We ran r²SCAN on TiGaSi [Cmcm] (at 3 GPa) and found that its lattice constant a is 3.624 Å, its cell parameter along the b axis is 13.44 Å, its lattice constant c is 3.597 Å, its crystallographic density Dx is 5.522 g/cc, its mean distance to the closest neighbouring atom is 2.532 Å and its distance from gallium to the closest atom in its first coordination shell is 2.554 Å. We ran LDA on Ag2ZnSiSSe3 [Cm] (-2.4% isotropic strain within the (100) plane) and found that its strain-induced change in total energy is 8.531 meV atom⁻¹ and its mean in-plane normal stress in the tension-positive convention is -2.458 GPa. We ran PBEsol on GaAl4Sb5 [I-4] and found that its calculated Eg^dir is 1.166 eV. Measurements on Al0.8Ga0.2Sb (alloy, F-43m) find a band gap of 1.49 eV (300 K, cast ingot, p-type 8.6e17 to 2.8e18 cm-3, optical). When CsRbAlGaS4 [C2] is calculated with r²SCAN, the average distance from Al to its 4 nearest neighbors is 2.259 Å and the average distance from Ga to its 4 nearest neighbors is 2.284 Å. We ran HSE06 on Bi2O2Se [I4/mmm] (sheared by +4.5% between the [001] and [110] axes) and found that its calculated bandgap energy is 1.19 eV. We ran HSE06 on Y2NiSi [Amm2] (fixed Y2IrSi cell) (remark: without LO-TO splitting) and found that its highest optical phonon frequency at Γ is 293 cm⁻¹. When Mg2Zn3SSe4 [R3m] is calculated with LDA, the CBM effective mass is 0.12 m_e. When MgBeZn2S4 [R3m] is calculated with LDA, the cell volume per atom is 18.1 Å³/atom. When Au2MgZnAs2 [P-4m2] is calculated with GAM (remark: doubtful: it relaxed to a cell whose proportions differ from the given one's by over 8%), the cell volume per atom is 21.9 Å³/atom. When NbIrAl2 [P4/mmm] is calculated with r²SCAN, the C13 is 140.0 GPa, the C33 is 243.5 GPa, the C44 is 136.7 GPa, the VRH Poisson's ratio is 0.270, the longitudinal sound velocity vl (polycrystalline) is 5.909 km/s and the transverse elastic wave velocity in the polycrystal is 3.318 km/s. We ran r2SCAN+D3(BJ) on LiGaSbH [P3m1] and found that its calculated bandgap energy is 1.06 eV. We ran HSE12s on In2Te5 [I4/m] (-4.5% biaxial strain in the (001) plane) and found that its calculated Eg^dir is 1.389 eV, its strain-induced change in total energy is 17.27 meV atom⁻¹ and its mean in-plane normal stress in the tension-positive convention is -2.085 GPa.